## awaruite (FeNi3), (111)-oriented surface, 4.0 Å thick layer
DFT (r2SCAN) results
remark: doubtful: it includes the strain energy of another functional's geometry
surface energy σ: 2.26 J/m²

## PtPdSi2 (Pmc21), (010) surface, 12.0 Å film
DFT-PBEsol results
surface energy σ: 2.24 J/m²

## monoclinic Mg3Zn2O5(100) (C2/m), 17.3 Å thick layer
MACE-MPA-0 (machine-learned potential) results
surface energy σ: 2.06 J/m²

## GaSb(110), 10.7 Å thick layer
DFT (LDA) results
surface energy σ: 0.67 J/m²

## Ti4CN3 (R-3m), (11-20) surface, 7.5 Å film
DFT (r2SCAN) results
surface energy σ: 3.17 J/m²

## monoclinic AgBiO2(010) (C2/m), 7.1 Å thick layer
PET-OMat-S (machine-learned potential) results
surface energy σ: 0.23 J/m²

## orthorhombic Ca3GaAl2Sb(100) (Imm2), 8.6 Å thick layer
DFT (LDA) results
remark: doubtful: it includes the strain energy of another functional's geometry
surface energy σ: 0.88 J/m²

## α-quartz GeO2(0001) (P3221), 7.6 Å thick layer
DFT-PBEsol results
surface energy σ: 0.85 J/m²